According to HSE06@PBE, a 2H-SiC(10-10) slab (space group P6<sub>3</sub>mc, no. 186) (H-terminated 5.4 Å slab) has a conduction band minimum below the vacuum level of 1.21 eV.
At the PBE level, a nanosheet of FeCl<sub>3</sub> shows a conduction band minimum below the vacuum level of 6.60 eV.
At the HSE06 level, a sheet of TiPI (space group P3m1) (2 layers) (remark: doubtful: the step to a band edge, which was taken from another method's bands, may not hold here) shows a conduction band minimum below the vacuum level of 3.56 eV.
According to PBE, an InAlPSb(11-20) slab (space group R3m, no. 160) (slab thickness = 8.5 Å) has a conduction band minimum below the vacuum level of 3.99 eV.
According to rev-vdW-DF2, a Ga<sub>2</sub>Al<sub>2</sub>Sb<sub>3</sub>As(11-20) slab (space group R3m, no. 160) (slab thickness = 10.8 Å) has a conduction band minimum below the vacuum level of 4.15 eV.
According to PBE, a BAlN<sub>2</sub>(100) slab (space group Pmn2<sub>1</sub>, no. 31) (slab thickness = 7.1 Å) has a conduction band minimum below the vacuum level of 2.36 eV.
At the LAK level, a nanosheet of MoW<sub>2</sub>Te<sub>6</sub> shows a conduction band minimum below the vacuum level of 3.36 eV.
According to PBE, a ZnSiN<sub>2</sub>(11-20) slab (space group R3m, no. 160) (slab thickness = 4.6 Å) has a conduction band minimum below the vacuum level of 4.48 eV.